We ran GFN1-xTB (tight binding) on 2H-gallium arsenide (shear strain of +4.5% between the [0001] and [11-20] directions) and found that its E_strained − E_unstrained is 3.508 meV/atom and its shear stress τ is 1.075 GPa.
When chalcopyrite silver thiogallate (I-42d) (uniaxial [001] strain of +1.5%) is calculated with r2SCAN, the E_strained − E_unstrained is 0.500 meV/atom and the σ (uniaxial, tension positive) is 0.506 GPa.
We ran rev-vdW-DF2 on wurtzite indium arsenide (uniaxial [0001] strain of -0.8%) and found that its E_strained − E_unstrained is 0.518 meV/atom and its σ (uniaxial, tension positive) is -0.699 GPa.
When potassium hexafluoroarsenate (KAsF6) (R-3) (uniaxial [0001] strain of +3%) is calculated with r2SCAN, the E_strained − E_unstrained is 1.322 meV/atom and the σ (uniaxial, tension positive) is 0.958 GPa.
When chalcopyrite magnesium silicon nitride ((001) plane strained biaxially by +1%) is calculated with LDA, the E_strained − E_unstrained is 0.981 meV/atom and the average in-plane stress (σxx + σyy)/2 (tensile > 0) is 1.576 GPa.
When RbScTe2 (R-3m) (+1% uniaxial strain along [1-100], other dimensions held) is calculated with LDA, the E_strained − E_unstrained is 0.566 meV/atom and the σ (uniaxial, tension positive) is 0.632 GPa.
When Ag2PbBr4 (C2/m) (under biaxial strain of +1.5% in the (010) plane, other dimensions fixed) is calculated with PBEsol, the E_strained − E_unstrained is 1.253 meV/atom and the average in-plane stress (σxx + σyy)/2 (tensile > 0) is 0.421 GPa.
When zinc-blende cadmium selenide (F-43m) (uniaxial [111] strain of -1.6%) is calculated with Stillinger-Weber (force field), the E_strained − E_unstrained is 1.959 meV/atom and the σ (uniaxial, tension positive) is -1.412 GPa.
When SrCuTeF (P4/nmm) (uniaxial [100] strain of -2.4%) is calculated with rev-vdW-DF2, the E_strained − E_unstrained is 2.384 meV/atom and the σ (uniaxial, tension positive) is -1.827 GPa.
When indium niobate (InNbO4) (Pnc2) ((001) plane strained biaxially by -1.2%) is calculated with rMS-RPBEl, the E_strained − E_unstrained is 3.327 meV/atom and the average in-plane stress (σxx + σyy)/2 (tensile > 0) is -3.219 GPa.
When CaYSeS (R3m) (shear strain of +3.6% between the [0001] and [1-100] directions) is calculated with MACE-MPA-0 (machine-learned potential), the E_strained − E_unstrained is 5.549 meV/atom and the shear stress τ is 2.125 GPa.
We ran MACE-MPA-0 (machine-learned potential) on ScPt2Zn (I4/mmm) (-0.75% uniaxial strain along [100]) and found that its E_strained − E_unstrained is 0.344 meV/atom and its σ (uniaxial, tension positive) is -0.901 GPa.
When scandium(III) selenide (Sc2Se3) (Pnma) (under biaxial strain of +4.5% in the (001) plane, other dimensions fixed) is calculated with r2SCAN, the E_strained − E_unstrained is 43.60 meV/atom and the average in-plane stress (σxx + σyy)/2 (tensile > 0) is 6.287 GPa.
We ran PBEsol on GaAlPAs (R3m) (uniaxial [0001] strain of -2%) and found that its E_strained − E_unstrained is 3.942 meV/atom and its σ (uniaxial, tension positive) is -2.822 GPa.
We ran optPBE-vdW on coloradoite (mercury telluride) (uniaxial [111] strain of +2%) and found that its E_strained − E_unstrained is 1.890 meV/atom and its σ (uniaxial, tension positive) is 0.847 GPa.
When Ti4GaSn (P-6m2) ((11-20) plane strained biaxially by -3%) is calculated with PET-OMAD-S (machine-learned potential), the E_strained − E_unstrained is 20.88 meV/atom and the average in-plane stress (σxx + σyy)/2 (tensile > 0) is -7.085 GPa.